DFT results

Calculations on Cl replacing Se in Se₂Y₃ (#164) (1/14 substitution) with DFT (r2SCAN) yield a density of states within about 0.4 eV of the Fermi level of 0.666 states/eV per atom. With DFT (r2SCAN), we obtain for As replacing P in CNP₂Ti₄ (#164) (1/8 substitution) a density of states within about 0.4 eV of the Fermi level of 0.415 states/eV per atom. With DFT (PBEsol), we obtain for C replacing N (site 2 of 8) in Hf₃N₈TiZr₄ (#156) (C doping level: 12.5%) a density of states within about 0.4 eV of the Fermi level of 0.260 states/eV per atom. With rVV10, we obtain for Cd substituting for Al in YPt2Al3 (P6/mmm) (1 in 18) a density of states within about 0.4 eV of the Fermi level of 0.414 states/eV per atom. With r2SCAN+SOC, we obtain for neutral Cu on the W site (next to 4 Ag and 8 Al) in Ag₂Al₃CuW₂ (#99) (32-atom host supercell) a density of states within about 0.4 eV of the Fermi level of 0.512 states/eV per atom. With DFT (r2SCAN), we obtain for Au replacing Ir in IrMgZn (#74) (Au doping level: 25%) a density of states within about 0.4 eV of the Fermi level of 0.401 states/eV per atom. Calculations on neutral Zr on the Pt site (next to 8 Mg and 4 Pt) in Mg₂Pt₃Zr (#123) (24-atom host supercell) with hybrid DFT (HSE06) yield a density of states within about 0.4 eV of the Fermi level of 0.433 states/eV per atom. With DFT (PBEsol), we obtain for C₇Nb₂Si₃Ti₂ (#8) a density of states within about 0.4 eV of the Fermi level of 0.301 states/eV per atom. Calculations on a neutral Zn vacancy in SrMg4Zn (Pmma) (48-atom cell) with DFT (r2SCAN) yield a density of states within about 0.4 eV of the Fermi level of 0.459 states/eV per atom. Calculations on Co substituting for Pt (site 3 of 4) in TiPt4Pd3Si8 (Pm) (1 in 8) with DFT (r2SCAN) yield a density of states within about 0.4 eV of the Fermi level of 0.362 states/eV per atom. With r2SCAN+rVV10, we obtain for a neutral native Pd interstitial in AsMnPdPt₄ (#123) (28-atom host supercell) a density of states within about 0.4 eV of the Fermi level of 0.367 states/eV per atom, a spin polarisation near the Fermi level of 25.52 %, a net spin moment of the cell of 17.99 μB and a largest spin moment on one atom of 4.280 μB. Calculations on a neutral La vacancy in MgLa2YO (P4/mmm) (30-atom cell) with hybrid DFT (HSE06) yield a density of states within about 0.4 eV of the Fermi level of 0.715 states/eV per atom. With DFT (r2SCAN), we obtain for Ta replacing Ti (15-fold site) in Co₇Nb₄Ti₂ (#160) (1/8 substitution) a density of states within about 0.4 eV of the Fermi level of 1.064 states/eV per atom, a spin polarisation near the Fermi level of -5.34 % and a largest spin moment on one atom of 1.836 μB. With DFT (PBEsol), we obtain for Al₄CuNi₂Pt (#99) a density of states within about 0.4 eV of the Fermi level of 0.346 states/eV per atom. Calculations on Ba replacing K in Cd₂KNaSb₂ (#164) (1/4 substitution) with DFT (PBEsol) yield a density of states within about 0.4 eV of the Fermi level of 0.158 states/eV per atom. With DFT (PBEsol), we obtain for AlMoW₂ (#131) a density of states within about 0.4 eV of the Fermi level of 0.405 states/eV per atom.